## Fm-3m Al(111) on F-43m CuI(111)B, fit 4
r²SCAN+rVV10 results
remark: this method failed a lab check: work of separation
work of separation W_sep: 0.569 J m⁻²

## Ir (001) in contact with KBr (110)
r²SCAN+rVV10 results
remark: this method failed a lab check: a work of adhesion's change between two substrates
work of separation W_sep: 0.740 J m⁻²
min(W_sep, 2γ_metal): 0.739 J m⁻²
contact angle θ: 142 degrees

## hexagonal GaN (101̄0)/cubic ZrO₂ (111) stack
r²SCAN+rVV10 results
work of separation W_sep: 1.59 J m⁻²
closest atomic contact across the interface: 1.93 Å
interface dipole barrier: 0.266 eV

## orthorhombic TiSi (110)/orthorhombic Zn₂SnO₄ (100) [spinel (110)] stack
r²SCAN+rVV10 results
remark: this method failed a lab check: work of separation
work of separation W_sep: 2.33 J m⁻²

## hexagonal MoN (112̄0)/hexagonal Ti (0001) stack
r²SCAN+rVV10 results
work of separation W_sep: 5.57 J m⁻²
closest atomic contact across the interface: 2.11 Å
contact potential difference: -0.606 eV

## R-3m Sb(0001) on Fm-3m Cu(111)
r²SCAN+rVV10 results
work of separation W_sep: 1.43 J m⁻²
closest atomic contact across the interface: 2.66 Å
contact potential difference: -0.572 eV

## P42/mnm RuO2(101) on I4/mmm Pt2Si(101)
r²SCAN+rVV10 results
work of separation W_sep: 1.48 J m⁻²
closest atomic contact across the interface: 1.69 Å
contact potential difference: 0.287 eV

## hexagonal BeO (101̄0)/rhombohedral LaCuO₂ (112̄0) stack, lattice match 2
r²SCAN+rVV10 results
work of separation W_sep: 1.01 J m⁻²
closest atomic contact across the interface: 1.59 Å
interface dipole barrier: 1.66 eV

## orthorhombic Pd₂B (010)/hexagonal BeO (112̄0) stack
r²SCAN+rVV10 results
remark: this method failed a lab check: work of separation
work of separation W_sep: 0.721 J m⁻²

## tetragonal Zr₂Si (211)/cubic LiF (100) stack
r²SCAN+rVV10 results
remark: this method failed a lab check: work of separation
work of separation W_sep: 0.532 J m⁻²

## trigonal Ba₃MgNb₂O₉ (0001)/trigonal Ba₅Nb₄O₁₅ (0001) stack
r²SCAN+rVV10 results
work of separation W_sep: 1.79 J m⁻²
closest atomic contact across the interface: 2.20 Å
interface dipole barrier: 0.131 eV

## tetragonal IrO₂ (110)/cubic NaCl (100) stack
r²SCAN+rVV10 results
remark: this method failed a lab check: work of separation
work of separation W_sep: 0.884 J m⁻²

## tetragonal Sn (110)/hexagonal AlN (0001)A stack, lattice match 2
r²SCAN+rVV10 results
remark: this method failed a lab check: work of separation
work of separation W_sep: 1.93 J m⁻²

## tetragonal SrNb₄O₆ (001)/tetragonal CuAl₂ (110) stack
r²SCAN+rVV10 results
work of separation W_sep: 1.56 J m⁻²
closest atomic contact across the interface: 1.84 Å
contact potential difference: -2.56 eV

## orthorhombic Cu₃Al (001)/cubic ZrN (100) stack
r²SCAN+rVV10 results
work of separation W_sep: 2.09 J m⁻²
closest atomic contact across the interface: 2.12 Å
contact potential difference: 2.61 eV

## cubic MgO (100)/cubic AlSb (110) stack
r²SCAN+rVV10 results
work of separation W_sep: 0.441 J m⁻²
closest atomic contact across the interface: 1.82 Å
interface dipole barrier: -2.10 eV

## cubic SrO (100)/orthorhombic BaGeO₃ (001) stack
r²SCAN+rVV10 results
work of separation W_sep: 0.579 J m⁻²
closest atomic contact across the interface: 2.54 Å
interface dipole barrier: 0.204 eV

## SiO₂ (001) [P4₃2₁2]/orthorhombic Ge₂ON₂ (110) stack
r²SCAN+rVV10 results
work of separation W_sep: 2.68 J m⁻²
closest atomic contact across the interface: 1.75 Å
interface dipole barrier: 0.818 eV

## cubic ZnSe (110)/rhombohedral MgAl₂Se₄ (0001) stack, lattice match 2
r²SCAN+rVV10 results
work of separation W_sep: 0.173 J m⁻²
closest atomic contact across the interface: 3.48 Å
interface dipole barrier: 0.0392 eV

## hexagonal GaS (0001)/monoclinic AlNbO₄ (110) stack, lattice match 2
r²SCAN+rVV10 results
work of separation W_sep: 0.355 J m⁻²
closest atomic contact across the interface: 2.79 Å
interface dipole barrier: -0.340 eV

## cubic Mg₂Si (110)/cubic Si (110) stack, lattice match 3
r²SCAN+rVV10 results
work of separation W_sep: 2.01 J m⁻²
closest atomic contact across the interface: 2.40 Å
interface dipole barrier: -1.16 eV

## tetragonal RuO₂ (101)/tetragonal W₅Si₃ (110) stack
r²SCAN+rVV10 results
work of separation W_sep: 3.61 J m⁻²
closest atomic contact across the interface: 1.84 Å
contact potential difference: 0.591 eV

## Ir (001) in contact with ZnGa₂O₄ (001)
r²SCAN+rVV10 results
remark: this method failed a lab check: a work of adhesion's change between two substrates
work of separation W_sep: 1.56 J m⁻²
min(W_sep, 2γ_metal): 1.56 J m⁻²
contact angle θ: 124 degrees

## tetragonal In (101)/trigonal SnS₂ (0001) stack
r²SCAN+rVV10 results
remark: this method failed a lab check: work of separation
work of separation W_sep: 0.526 J m⁻²